hybrid DFT (HSE06) predicts that SrNi₂P₂ [I4/mmm, No. 139] has a volume per atom of 17 Å³ per atom.
PET-MAD-S 1.6 (machine-learned potential) predicts that AgAuZnSiSe4 [I-4] has a volume per atom of 24 Å³ per atom.